Computed values

Within PBE0-D3(BJ) on r²SCAN+rVV10 geometries, the reaction Ta-O + CH3OH → Ta-OCH3 + H-O of one molecule with one Ta-O bond in Ta2O5 in the amorphous state (attack at the Ta of one TaO6 unit, 2.11 Å bond taken as typical, leaving O shared by 3 Ta at 104° and 127° to this bond) (remark: barely checked against measurements; a learned potential made the glass; other bonds change too; probably about 0.2 eV too low, to judge by coupled cluster on molecules; the search is unsure in glasses with a metal; the attacked bond doesn't fully break; includes a lasting rearrangement of the glass) is found to have a reaction barrier measured from the free molecule and the empty glass of 2.24 eV.
B on the Be site in wurtzite beryllium monoxide (charge -1, Cs symmetry, atom: the defect's B, with 3 O and 2 Be as neighbours) was studied in r²SCAN, where its Einstein frequency along the stiffest axis (all other atoms fixed) equals 886 1/cm, its middle principal Einstein frequency of the atom with the rest of the lattice held fixed equals 781 1/cm and its Einstein-oscillator wavenumber ν̃_E for one atom vibrating along its axis of smallest force constant in an otherwise rigid lattice equals 729 1/cm.
Within CCSD(T)//ωB97X-D3(BJ), the gas-phase dissociation SbCl3(SMe2) → SbCl3 + Me2S (remark: not checked against measurements) is found to have a BDE(0 K) of 0.37 eV.
Within optB88-vdW//rev-vdW-DF2, the reaction BH3* + I* → BH2* + HI* on the Cu(111) surface (remark: not checked against measurements) is found to have a reaction energy with each species adsorbed separately of 2.02 eV.
O-on-P substitution at the In-core perfect 60° dislocation of indium monophosphide (F-43m, cubic) (Burgers vector 1/2⟨110⟩, line along ⟨110⟩, glide plane (111), core structure: glide set, with a 5/7 ring and a single period, one defect per 16.7 Å of line) was studied in r²SCAN (remark: this method missed its lab check in Si; includes the potential of a charged line, which depends on the cell), where its defect–dislocation binding energy at EF = EV + 0.22 eV, positive for attraction equals 0.75 eV and its defect–dislocation binding energy at EF = EV + 0.89 eV, positive for attraction equals 1.28 eV.
Within TASK on r²SCAN geometries, InAlP2:Sn (P-4m2, [Sn] = 3.4×10²⁰ cm⁻³, 3.12% of Al sites) (ordered alloy supercell, periodic charge-neutral doping, pristine r2SCAN lattice constants, SOC not included) (remark: not checked against measurements; other states lie between the host-like edges; the band edge that is followed isn't the host's outermost in this method) is found to have a calculated doping-induced band gap change between the host-like band edges of -0.008 eV.
Within PBEsol, Rh on a lattice site in α-titanium (P6_3/mmc, hexagonal) (remark: this method missed its lab check) is found to have a lowest eigenvalue of the elastic dipole tensor (positive for lattice expansion) of -4.8 eV, a middle principal value of the elastic dipole tensor Pij (positive = expands the crystal) of -3.6 eV and an elastic dipole tensor, max. principal value (> 0 for expansion) of -3.6 eV.
Within finite-field PBEsol, those unreacted O-H bonds that were held in place (4 per cell) around the step O-H* + SiMe3(NEt2) → O-SiMe2(NEt2)* + CH4 on OH-terminated α-cristobalite SiO2(101) with 4.9 single Si-OH groups per nm² (cell covering 1.6 square nanometres) (remark: not checked against measurements; the product may have lower forms; each bond is taken as a local mode) is found to have a combined infrared band strength of their stretches following the step, for polarisation normal to the surface of 19 km/mol.
Within PBEsol ΔSCF on r²SCAN+rVV10 geometries, a surface Zr atom (bonded to 6 O, and to O of the adsorbate; 1.8 Å below the adsorbate-free surface's top heavy atom) beside the adsorbed product of the step O-Zr(C5H5)(NMe2)2* + O3 → O-Zr(C5H5)(NMe2)(NMeCH2-OOOH)* (earlier: ZrCp(NMe2)3 binds at O-H and loses NMe2 as HNMe2) on hydroxylated monoclinic ZrO2(-111), with 4.5 bridging OH per nm² (coverage 0.75 per nm²) (remark: its lab check passed, but had no case like this; the product may have lower forms; less sure for a transition metal in a compound) is found to have a Zr 3d5/2 BE shift from the substrate signal of 0.21 eV.
The Ru interstitial in alpha-aluminum(III) oxide (R-3c, rhombohedral) (charge 0, spin 1, about S6 symmetry, nucleus: Al with 6 O at 1.84 to 1.98 Å, 3.69 Å from the atom with the most spin, mean of 6 alike) was studied in r²SCAN on HSE06 geometries (remark: the ground state is unsure), where its quadrupole coupling constant CQ(²⁷Al) equals -5.11 MHz and its net spin within the atom's Voronoi cell equals 0.003 electrons.
Within r²SCAN+rVV10, monoclinic (P21/c) HfO2 with La on 12.5% and Si on 6.25% of cation sites and compensating vacancies on 3.12% of O sites (unstressed, disorder represented by a single Hf26La4Si2O62 quasirandom cell) (remark: a more distorted form of the stress-free monoclinic phase is lower) is found to have a mean Bader charge on La atoms of 2.15 e, a mean Bader charge on Hf atoms of 2.71 e, a mean Bader charge on Si atoms of 3.30 e and a mean Bader charge on O atoms of -1.38 e.
A Te antisite on the Cd site in zinc-blende cadmium(II) telluride (F-43m, cubic) (q = +2) was studied in r²SCAN, where its net Bader charge of one tellurium atom located 0.0 Å from the centre of the defect equals 0.39 e, its mean Bader charge on 4 Te atoms at 3.0 Å from the defect centre equals -0.41 e, its mean Bader charge on 10 Cd atoms at 4.7 Å from the defect centre equals 0.59 e and its net Bader charge of one cadmium atom located 4.8 Å from the centre of the defect equals 0.59 e.
Within DD-PBE0 on HSE06 geometries, Pd on the Si site in β-trisilicon tetranitride (P6_3/m, hexagonal) (charge +1, spin 1/2, about Cs symmetry, nucleus: N with 3 Si at 1.73 to 1.74 Å, 4.51 Å from the atom with the most spin, mean of 2 alike) is found to have a ¹⁴N isotropic hyperfine coupling constant of 3.98 MHz, a nitrogen-14 anisotropic hyperfine parameter (A∥ − a)/2 of 2.00 MHz, a ¹⁴N quadrupole coupling constant e²qQ/h of -2.14 MHz and a net spin within the atom's Voronoi cell of 0.035 electrons.
wurtzite AlN with Mg on 4.17% of the cation sites and Ge on 4.17% of the cation sites (stress-free, one quasi-random Al44Mg2Ge2N48 cell, lowest unconstrained path found for polarization reversal in 48 formula units) was studied in r²SCAN+rVV10 (remark: not checked against measurements), where its barrier height for polarization switching equals 91.2 meV per formula unit.
Within r²SCAN+rVV10, the reaction N2H4(g) + H* → N2H3* + H2(g) (exchange with a surface group; the molecule's H atom bonds to the surface group's H atom, and the rest of the molecule stays on the surface) at a surface Al atom on otherwise clean AlN(10-10) (calculated in a cell of 1.23 square nanometers) (remark: not checked against measurements) is found to have an adsorption energy prior to reaction (negative values indicate binding) of -2.83 eV, an E(separated products) − E(separated reactants) of -0.95 eV, a ΔE (separated reactants → adsorbed products, before desorption) of -1.24 eV and an energy cost of releasing the product molecule from the surface into the gas phase of 0.29 eV.
adsorbed Re cluster of size n = 6 on an isolated MoS2 monolayer with a 1/16 fraction of S vacancies in its top S plane (before reaction with the surface) was studied in PBEsol (remark: the same calculation in r2SCAN+rVV10 missed its lab check; the flat form isn't level), where its energy of the heaped or upright form relative to the flat-lying form equals -1.83 eV.